DFT (r2SCAN) predicts that fergusonite NbLaO4 [C2/c] has a density of 5.86 g/cm³ and a cohesive energy of 7.03 eV/atom. Experiment gives it a density of 5.906 g/cm³ (monoclinic, powder, X-ray density, XRD unit cell). DFT (r2SCAN) predicts that K2Si4O9 [P212121] has a density of 2.73 g/cm³, an energy above competing phases of 48 meV/atom and a cohesive energy of 5.88 eV/atom. In experiments on K2Si4O9 (phase not stated), the density is 2.335 g/cm³. optB86b-vdW gives YTeSe [P4/nmm] a density of 6.29 g/cm³, an energy above competing phases of 115 meV/atom and a states at Fermi level of 0.17 per eV per atom. DFT (r2SCAN) gives InTl5Dy2 [P4/mmm] a density of 11.68 g/cm³, an energy above competing phases of -1 meV/atom and a states at Fermi level of 0.45 per eV per atom.